DFT results

Ta(NtBu)(NEt2)3 adsorbed on chlorinated rutile TiO2(110), with 2.6 terminal Cl and 2.6 bridging Cl per nm², coverage 0.44 per nm², intact by r2SCAN+rVV10 (remark: the gap nearly closes, so it's sensitive to the cell and method) => shortest nonbonded distance from adsorbate H to surface Ti 2.93 Å, largest change in Ta-N bond length on adsorption 0.017 Å